- isolated Mo adatom on Cu(100) with 25% In in the top layer: transition-state theory on PBEsol with r2SCAN+rVV10's prefactor (remark: not checked against measurements; the adatom is metastable, as it's lower once it enters or rearranges the surface; the adatom is partly embedded, or the surface buckles under it; functionals disagree on its spin; the added element's arrangement is assumed; the prefactor is assumed, and may be tenfold off) per-path rate constant for adatom exchange with a surface atom at 25 °C 1.4e+09 s⁻¹, per-path rate constant for adatom exchange with a surface atom at 100 °C 6.2e+09 s⁻¹, per-path rate constant for adatom exchange with a surface atom at 250 °C 3.3e+10 s⁻¹, per-path rate constant for adatom exchange with a surface atom at 400 °C 8.4e+10 s⁻¹
- W adatom on W(100): transition-state theory on r2SCAN+rVV10 (remark: this method missed its lab check on barriers; probably depends on the cell's size; the slab's magnetism may be an artefact; the prefactor is assumed, and may be tenfold off) per-path rate constant for adatom exchange with a surface atom at 25 °C 1.3e-25 s⁻¹, per-path rate constant for adatom exchange with a surface atom at 100 °C 4.1e-18 s⁻¹, per-path rate constant for adatom exchange with a surface atom at 250 °C 1.4e-09 s⁻¹, per-path rate constant for adatom exchange with a surface atom at 400 °C 7.9e-05 s⁻¹
- single Al adatom on the Mo(100) surface: transition-state theory on r2SCAN+rVV10 with PBEsol's prefactor (remark: this method missed its lab check on barriers; the slab's magnetism may be an artefact; the prefactor is assumed, and may be tenfold off) per-path rate constant for adatom exchange with a surface atom at 25 °C 8.5e-15 s⁻¹, per-path rate constant for adatom exchange with a surface atom at 100 °C 2.1e-09 s⁻¹, per-path rate constant for adatom exchange with a surface atom at 250 °C 0.0031 s⁻¹, per-path rate constant for adatom exchange with a surface atom at 400 °C 8.0 s⁻¹
- isolated Mo adatom on Ta(110) with 25% Zn in the top layer: transition-state theory on r2SCAN+rVV10 (remark: not checked against measurements; the added element's arrangement is assumed; the prefactor is assumed, and may be tenfold off) per-path rate constant for adatom exchange with a surface atom at 25 °C 1.2e-06 s⁻¹, per-path rate constant for adatom exchange with a surface atom at 100 °C 0.0073 s⁻¹, per-path rate constant for adatom exchange with a surface atom at 250 °C 140 s⁻¹, per-path rate constant for adatom exchange with a surface atom at 400 °C 34000 s⁻¹
- isolated Cu adatom on Co(0001) with 25% Sb in the top layer: transition-state theory on RPBE (remark: not checked against measurements; the added element's arrangement is assumed; the prefactor is assumed, and may be tenfold off) per-path rate constant for adatom exchange with a surface atom at 25 °C 0.068 s⁻¹, per-path rate constant for adatom exchange with a surface atom at 100 °C 34 s⁻¹, per-path rate constant for adatom exchange with a surface atom at 250 °C 40000 s⁻¹, per-path rate constant for adatom exchange with a surface atom at 400 °C 2e+06 s⁻¹
- Rh adatom on Rh(100): transition-state theory on PBEsol with r2SCAN+rVV10's prefactor (remark: the same calculation in r2SCAN+rVV10 missed its lab check on barriers; the prefactor is assumed, and may be tenfold off) per-path rate constant for adatom exchange with a surface atom at 25 °C 1e-10 s⁻¹, per-path rate constant for adatom exchange with a surface atom at 100 °C 3.3e-06 s⁻¹, per-path rate constant for adatom exchange with a surface atom at 250 °C 0.45 s⁻¹, per-path rate constant for adatom exchange with a surface atom at 400 °C 320 s⁻¹